Computed values

Calculations on atomic Cl adlayer on Al-terminated Ni2Al3(10-11) (1.21 nm² cell) with RPBE//rev-vdW-DF2 (remark: not checked against measurements) yield an adsorbate formation energy averaged over the layer, 0.8 nm⁻², with the chemical potential set by Cl2(g) of -2.69 eV, an adsorbate formation energy averaged over the layer, 4.1 nm⁻², with the chemical potential set by Cl2(g) of -2.49 eV, an adsorbate formation energy averaged over the layer, 5.8 nm⁻², with the chemical potential set by Cl2(g) of -2.30 eV, an adsorbate formation energy averaged over the layer, 8.3 nm⁻², with the chemical potential set by Cl2(g) of -2.10 eV, an adsorbate formation energy averaged over the layer, 9.9 nm⁻², with the chemical potential set by Cl2(g) of -1.95 eV and an adsorbate formation energy averaged over the layer, 10.8 nm⁻², with the chemical potential set by Cl2(g) of -1.81 eV.